Simulation summary

- hexagonal La2O3 (P-3m1), Ge on La's site next to Si on La's site: HSE metastable (1-/2-) double acceptor level above the valence band 4.13 eV, metastable (1-/2-) double acceptor level below the conduction band 1.18 eV
- β-Si3N4, v_N center: PBE0 metastable (3+/2+) triple donor level above the valence band 1.45 eV, metastable (2+/1+) double donor level above the valence band 0.43 eV
- ferroelectric orthorhombic HfO2, v_O–F_O pair: r²SCAN metastable (1-/2-) double acceptor level above the valence band 4.54 eV, metastable (2-/3-) triple acceptor level above the valence band 4.49 eV
- ZnO, N_O–Ag_Zn pair: r²SCAN metastable (2+/1+) double donor level above the valence band -0.40 eV, metastable (1+/0) donor level above the valence band 0.04 eV
- monoclinic ZrO2 (P2_1/c, #14), Sc_Zr–C_O pair: HSE metastable (5+/4+) transition level above the valence band 3.27 eV, metastable (5+/4+) transition level below the conduction band 1.94 eV, metastable (2+/1+) double donor level above the valence band 3.10 eV, metastable (2+/1+) double donor level below the conduction band 2.11 eV, metastable (1+/0) donor level above the valence band 3.39 eV, metastable (1+/0) donor level below the conduction band 1.82 eV
- beta-Ga2O3 (C2/m), Be on Ga's site next to C on O's site: HSE metastable (1+/0) donor level above the valence band 3.30 eV, metastable (1+/0) donor level below the conduction band 0.88 eV, metastable (0/1-) acceptor level above the valence band 3.09 eV, metastable (0/1-) acceptor level below the conduction band 1.09 eV
- theta-Al2O3, H_i–v_O pair: HSE (remark: the atom fills the vacancy) metastable (2+/1+) double donor level above the valence band 0.16 eV, metastable (2+/1+) double donor level below the conduction band 6.41 eV, metastable (1+/0) donor level above the valence band 5.59 eV, metastable (1+/0) donor level below the conduction band 0.98 eV
- quartz (SiO2) (P3_221, #154), K_i–Hf_Si pair: HSE (remark: the host may rearrange around Hf_Si–K_i(0)) metastable (1+/0) donor level above the valence band 6.78 eV, metastable (1+/0) donor level below the conduction band 1.00 eV
- GaN, H_i–As_N pair: r²SCAN metastable (0/1-) acceptor level above the valence band 1.48 eV
- α-quartz GeO2 (P3121), F on O's site next to Y on Ge's site: HSE metastable (1-/2-) double acceptor level above the valence band 4.53 eV, metastable (1-/2-) double acceptor level below the conduction band 0.94 eV
- AlN, v_N–Si_Al pair: r²SCAN metastable (3+/2+) triple donor level above the valence band -0.10 eV, metastable (1-/2-) double acceptor level above the valence band 4.59 eV, metastable (2-/3-) triple acceptor level above the valence band 4.52 eV
- cubic Y2O3, v_O–Si_Y pair: HSE metastable (2-/3-) triple acceptor level above the valence band 4.98 eV, metastable (2-/3-) triple acceptor level below the conduction band 0.68 eV
- sinoite (Si2N2O), H_i–v_N pair: r²SCAN (remark: v_N–H_i can rearrange into a lower defect) metastable (2+/1+) double donor level above the valence band 1.71 eV, metastable (1-/2-) double acceptor level above the valence band 4.04 eV
- InP, v_P–O_P pair: r²SCAN (remark: the host may rearrange around O_P–v_P(0)) metastable (1+/0) donor level above the valence band 0.44 eV
- h-BN (P6_3/mmc, #194), H_i–H_i pair: HSE metastable (1+/0) donor level above the valence band 0.10 eV, metastable (1+/0) donor level below the conduction band 5.45 eV, metastable (1-/2-) double acceptor level above the valence band 3.98 eV, metastable (1-/2-) double acceptor level below the conduction band 1.58 eV
- ZnSe, v_Se–Al_Zn pair: r²SCAN (remark: the host may rearrange around Al_Zn–v_Se(0); the host may rearrange around Al_Zn–v_Se(-1)) metastable (0/1-) acceptor level above the valence band 1.34 eV